Simulation summary

- SrMgGe in Pnma, no. 62, hole-type charge carriers: HSE06 + spin-orbit coupling highest power factor over relaxation time (300 K) 5.5 ×10¹⁰ W/(m K² s), highest power factor over relaxation time (600 K) 18 ×10¹⁰ W/(m K² s), highest power factor over relaxation time (900 K) 33 ×10¹⁰ W/(m K² s)
- Lu₂O₂(O₂) in C2/m, no. 12, hole-type charge carriers: r2SCAN + spin-orbit coupling highest power factor over relaxation time (300 K) 11 ×10¹⁰ W/(m K² s), highest power factor over relaxation time (600 K) 33 ×10¹⁰ W/(m K² s), highest power factor over relaxation time (900 K) 46 ×10¹⁰ W/(m K² s)
- Zn3BeTe4 in P-43m, electrons: HSE06 + spin-orbit coupling highest power factor over relaxation time (300 K) 19 ×10¹⁰ W/(m K² s), highest power factor over relaxation time (600 K) 67 ×10¹⁰ W/(m K² s), highest power factor over relaxation time (900 K) 130 ×10¹⁰ W/(m K² s)
- KHoS₂ in R3̄m, no. 166, hole-type charge carriers: HSE06 highest power factor over relaxation time (300 K) 11 ×10¹⁰ W/(m K² s), highest power factor over relaxation time (600 K) 26 ×10¹⁰ W/(m K² s), highest power factor over relaxation time (900 K) 43 ×10¹⁰ W/(m K² s)